Computed values

We ran r²SCAN+D3(BJ) on Te4Sb3AsI4 in Cm and found that its cell volume per atom is 36.3 Å³ per atom.